Task: estimate the r²SCAN result for TaNbCoSi2 (Imm2).
Answer: mean atomic volume 14 Å³ per atom

Task: estimate the PBEsol result for barium silver antimonide (BaAg2Sb2) (No. 129).
Answer: mean density of states in a window of roughly ±0.2 eV centred on EF 0.330 states/eV per atom, GH 19.74 GPa, Young's modulus (Voigt–Reuss–Hill average) 53.44 GPa, elastic stiffness c11 83.07 GPa, elastic stiffness c12 41.47 GPa and elastic stiffness c13 55.08 GPa

Task: estimate the OFR2 result for a Ge_Ga center (site 4 of 4) in Ga4AlAsSb4 (No. 160) (8.33% Ge-doped).
Answer: mean density of states in a window of roughly ±0.4 eV centred on EF 0.142 states/eV per atom

Q: What does SevenNet-l3i5 (machine-learned potential) give for gadolinium copper oxide (GdCuO2) (No. 166)?
A: The GH is 29.59 GPa, the Young's modulus (Voigt–Reuss–Hill average) is 81.53 GPa, the elastic stiffness c11 is 153.0 GPa, the elastic stiffness c12 is 62.18 GPa, the elastic stiffness c13 is 87.56 GPa and the elastic stiffness c33 is 268.8 GPa.

Q: What does OFR2 give for a Mg_Nb center in AlB2-type NbB2 (1 out of 8) (remark: doubtful: it includes the strain energy of another functional's geometry)?
A: The ΔE_sub is 1.0 eV.

Q: What does r²SCAN+D3(BJ) give for the (100) facet of In4GaAs4Sb (No. 44) (8.6 Å thick film)?
A: The surface energy is 0.6 J m⁻².

Q: What does r²SCAN give for the (10-10) surface of Ti3Mo3Al2 (R32) (4.1 Å film)?
A: The surface energy is 2.2 J m⁻².

Task: estimate the rVV10 result for a Br_Se center (6-fold site) in As8Se3 (No. 166) (1 out of 12).
Answer: a-axis lattice constant 3.860 Å, lattice constant c 62.22 Å, average distance from the dopant site to its 6 nearest neighbors 3.021 Å and change in average atomic volume 1.730 %

Task: estimate the r²SCAN+D3(BJ)-ATM result for SrScAgSSe2 (No. 63).
Answer: formation enthalpy -1.7 eV/atom

Q: What does HSE06 give for the (010) surface of Mn6Co5Ga (Cmmm) (12.0 Å film) (remark: doubtful: it includes the strain energy of another functional's geometry)?
A: The surface energy is 1.7 J m⁻².

Task: estimate the HSE03 result for the (010) surface of ScInGa2N4 (C2/m) (7.8 Å film).
Answer: electron affinity (EA) 4.4 eV

Q: What does rVV10 give for a neutral Sn vacancy (site 1 of 3) in ZrSn3S7Te (P3m1) (36-atom cell, from the pure elements)?
A: The E_form is 0.5 eV.